Computed values

bare (-111) surface of monoclinic HfO2, C atom (in C9H17N2Zr; bonded to 3 H and N; 1.6 Å above the adsorbate-free surface's top heavy atom) of the adsorbed product of the step ZrCp(NMe2)3 → Zr(C5H5)(NMe2)2* + NMe2*, adsorbate coverage of 0.76 per nm² | PBEsol ΔSCF on r2SCAN+rVV10 geometries (remark: not checked against measurements; the product may have lower forms) | core-level C 1s binding-energy shift (relative to C bonded to 3 H and N in gaseous ZrCp(NMe2)3): 0.20 eV
hydroxylated (0001) surface of α-Al2O3 with a bridging OH density of 15.3 nm⁻², C atom (in a molecule with no bond to the surface; bonded to N and 2 C; C-N 1.37 Å, C-C 1.40 to 1.41 Å) of intact adsorbed benzotriazole, adsorbate coverage of 0.73 per nm² | PBEsol ΔSCF on r2SCAN+rVV10 geometries (remark: not checked against measurements) | core-level C 1s binding-energy shift (relative to C bonded to N and 2 C in gaseous benzotriazole, 1.38, 1.40 and 1.41 Å from its heavy neighbours): -1.15 eV
dehydrated amorphous SiO2 with strained, exposed Si sites and 1.4 free OH/nm², C atom (bonded to 2 H, N and C) of intact adsorbed (3-aminopropyl)triethoxysilane, adsorbate coverage of 0.69 per nm² | r2SCAN ΔSCF on r2SCAN+rVV10 geometries (remark: not checked against measurements; one small patch, and a learned potential made the glass; the surface is metastable, as it has a lower form) | core-level C 1s binding-energy shift (relative to C bonded to 2 H, N and C in gaseous APTES): 1.42 eV | initial-state part of the C 1s shift (relative to C bonded to 2 H, N and C in gaseous APTES): 2.15 eV | final-state (screening) part of the C 1s shift (relative to C bonded to 2 H, N and C in gaseous APTES): -0.73 eV
hydroxylated monoclinic ZrO2(-111) surface (4.5 bridging OH/nm²), C atom (bonded to 2 H, C and Al; C-C 1.53 Å, C-Al 2.01 Å) of intact adsorbed AlEt3, adsorbate coverage of 0.75 per nm² | r2SCAN ΔSCF on r2SCAN+rVV10 geometries (remark: not checked against measurements; a bond of the surface opens) | core-level C 1s binding-energy shift (relative to C bonded to 2 H, C and Al in gaseous AlEt3): -1.64 eV | initial-state part of the C 1s shift (relative to C bonded to 2 H, C and Al in gaseous AlEt3): -0.32 eV | final-state (screening) part of the C 1s shift (relative to C bonded to 2 H, C and Al in gaseous AlEt3): -1.32 eV